rhombohedral BaPb3 (0001) surface in R-3m, #166, t_film = 22.9 Å / DFT (r2SCAN) (remark: doubtful: it includes the strain energy of another functional's geometry) / surface energy γ 0.39 J/m2
monoclinic PdNi3Si4 in Pm, #6 / DFT (PBE) / electronic density of states near the Fermi level (within about 0.4 eV) 0.283 states/eV per atom